DFT results

When ordered BaSe₀.₇₅Te₀.₂₅ (Pmmm) is calculated with rev-vdW-DF2, the energy of formation is -2.0 eV per atom.
We ran hybrid DFT (HSE06) on ordered Cs₀.₂₅Rb₀.₂₅Li₀.₅Br₀.₅Cl₀.₅ (Amm2) and found that its mean distance from Cl to its 2 nearest neighbours is 2.436 Å.
When ZnGaAlS2O2 (C2) (-1% biaxial strain in the (001) plane) is calculated with DFT (r2SCAN), the energy relative to the unstrained cell is 1.836 meV/atom and the mean in-plane stress, positive in tension is -1.819 GPa.
When ZrMo₂N₃ (R32) is calculated with WC, the density of states within about 0.4 eV of the Fermi level is 0.487 states/eV per atom.
When CaGeP₂ (I-42d) is calculated with SevenNet-0+D3(BJ) (machine-learned potential) (remark: doubtful: it relaxed to a cell whose proportions differ from the given one's by over 8%), the energy of formation is -0.6 eV per atom.
When AgCuIn₂Te₄ (I-4) (P = 3 GPa) is calculated with hybrid DFT (HSE06), the volume is 30 Å³ per atom.
When CaYC4 (Cmmm) (+1% uniaxial strain along [001]) is calculated with DFT (r2SCAN) (remark: without LO-TO splitting), the top optical phonon is 1819 cm⁻¹.
We ran DFT (r2SCAN) on AsTaO₄ (Pnc2) and found that its volume is 13 Å³ per atom.
We ran DFT (r2SCAN) on A15 Nb₃Si and found that its density of states within about 0.2 eV of the Fermi level is 1.292 states/eV per atom.
We ran DFT (PBEsol) on K4CdAsP (R3m) and found that its density is 2.448 g/cm³, its mean distance to the nearest neighbour is 2.928 Å, its lattice constant a is 5.683 Å, its lattice constant c is 27.26 Å, its mean distance from As to its nearest neighbour is 2.480 Å and its mean distance from P to its nearest neighbour is 2.389 Å.
We ran evGW0@r2SCAN on Cd2Mg2SeTe3 (R3m) and found that its calculated smallest direct gap is 2.305 eV.
We ran rev-vdW-DF2 on 2H-molybdenum ditelluride (P6₃/mmc) (under biaxial strain of -3% in the (0001) plane) and found that its energy relative to the unstrained cell is 23.30 meV/atom and its mean in-plane stress, positive in tension is -5.074 GPa.
We ran DFT (PBEsol) on Fr₂CsAuF₆ (Fm-3m) and found that its density of states within about 0.2 eV of the Fermi level is 0.918 states/eV per atom.
We ran vdW-DF-cx on NbRuZn (P6₃/mmc) and found that its density of states within about 0.2 eV of the Fermi level is 1.279 states/eV per atom.
We ran hybrid DFT (HSE06) on Al₂Ga₂SnAs₂Se (C2) and found that its mean distance from Ga to its 4 nearest neighbours is 2.542 Å and its mean distance from Al to its 4 nearest neighbours is 2.523 Å.
We ran DFT (r2SCAN) on PbSiO₄ (C222₁) and found that its density is 5.607 g/cm³, its mean distance to the nearest neighbour is 1.709 Å, its lattice constant b is 7.301 Å, its lattice constant c is 7.854 Å and its mean distance from the Pb site to its 4 nearest neighbours is 2.074 Å.
When V2Pb (I4/mmm) is calculated with DFT (LDA), the bulk modulus is 153 GPa.
When NiRhAl₂ (R3m) is calculated with r2SCAN+rVV10, the energy of formation is -0.3 eV per atom.
We ran PET-OMat-S (machine-learned potential) on Y₁₀PN (P2/m) (under biaxial strain of +1% in the (001) plane) (remark: without LO-TO splitting) and found that its top optical phonon is 366 cm⁻¹.
When BaLaPd₂P₂ (P-3m1) (P = 1.5 GPa) is calculated with DFT (PBEsol), the volume is 22 Å³ per atom.
We ran hybrid DFT (HSE06) on YTi₃ (Cmcm) and found that its calculated band gap is 0.0 eV.
When Sc₂H₂IBr₃ (P3m1) is calculated with DFT (LDA), the elastic constant C13 is 10.38 GPa, the elastic constant C33 is 41.90 GPa, the elastic constant C44 is 8.79 GPa and the Poisson's ratio (Hill average) is 0.251.
We ran DFT (LDA) on Ni₂Al (Cmc2₁) and found that its density of states within about 0.2 eV of the Fermi level is 0.719 states/eV per atom.
We ran BEEF-vdW on HfCo₃B (Pm-3m) and found that its volume is 12 Å³ per atom.